Computed values

With DFT (PBE), we obtain for a (11-20) film of In2PSb (about 9 Å thick ({110} on the underlying cubic axes), with As for the outermost Sb) an ionization potential of 5.0 eV.

Calculations on a freestanding sheet of platinum disulfide in P-3m1 (4L) with rSCAN yield an ionization potential of 5.6 eV.

Calculations on the (100) surface of Ge4Si in C2/m (11.4 Å film, hydrogen-capped) with DFT-LDA (remark: doubtful: the cell's symmetry or starting geometry may have kept it from a lower structure) yield an ionization potential of 4.7 eV.

Calculations on an AsIn2Sb(11-20) slab in P3m1 (8.9 Å slab) with DFT (PBEsol) yield an ionization potential of 4.9 eV.